a single Ir adatom at a close-packed step of Rh(100) by DFT (PBEsol) -> E_step − E_terrace (adatom at the lower step edge) -0.534 eV
isolated Mn adatom at the B-type step (triangular microfacet) on Cu(111) by r2SCAN+rVV10 -> E_step − E_terrace (adatom at the lower step edge) -0.699 eV
single Mo atom adsorbed at a close-packed step of Ir(100) by DFT (PBEsol) -> E_step − E_terrace (adatom at the lower step edge) -0.319 eV
one Cu adatom at the A step of Ru(0001), the step with a square microfacet by r2SCAN+rVV10 (remark: the slab's magnetism may be an artefact) -> E_step − E_terrace (adatom at the lower step edge) -0.860 eV